{"compound": "Pt2Au3", "space_group": "R-3m, No. 166", "system": "+2% biaxial strain in the (0001) plane", "method": "DFT-PBEsol", "min. optical phonon freq. at Γ (imag. as negative) [1/cm]": 39.02}